Calculated properties

- ordered Zr0.5Ti0.5N(100) slab (C2/m), 13.3 Å thick film: DFT (PBE) work function 2.56 eV
- CaPtGa (Pnma), (010) surface, 8.8 Å film: r2SCAN meta-GGA surface energy 1.06 J/m²